{"formula": "rock-salt PbTe", "sg": "Fm-3m", "xc": "r²SCAN", "mass density [g/cm³]": 7.964, "mean nearest-neighbour distance [angstrom]": 3.268, "lattice parameter along the a axis [angstrom]": 6.536, "mean bond length between the Te site and its 6 nearest neighbours [angstrom]": 3.268, "expt.": "density 8.16 g/cm³ (given as specific gravity), a = 6.46 Å (cubic, 298 K)"}
{"formula": "rutile TiO2", "sg": "P42/mnm", "case": "+2% uniaxial strain along [001]", "xc": "HSE", "calculated minimum direct band gap [eV]": 3.279, "expt.": "unstrained TiO2 (rutile, P42/mnm): smallest direct gap 3.2 eV"}
{"formula": "TiSn3S3Se5", "sg": "P3m1", "case": "+1% biaxial strain in the (0001) plane, other dimensions held", "xc": "PBE+D3(BJ)", "remark": "doubtful: the gap is so narrow that the bands may be inverted", "CBM effective mass [m_e]": 0.78}
{"formula": "trigonal Ru3Ir2Co", "sg": "P-3m1", "xc": "GGA-PBE", "magnetization M [Bohr magnetons per atom]": 0.21}